Calculated properties

Calculations on a surface C atom (bonded to 3 H, and to B of the adsorbate; 0.5 Å below the adsorbate-free surface's top heavy atom) beside reacted BH3 (turned into CH6B (with CH3 from the slab, on Si)) on (101) face of alpha-cristobalite SiO2 with 2.4 O-bound trimethylsilyl groups and 2.4 OH groups per square nanometre (adsorbed at an areal density of 0.61/nm²) with r2SCAN+rVV10 (remark: one of several forms of this termination; other products may be lower) yield a carbon–hydrogen bond length of 1.09 angstrom and a bond length between surface C and adsorbate B of 1.60 angstrom.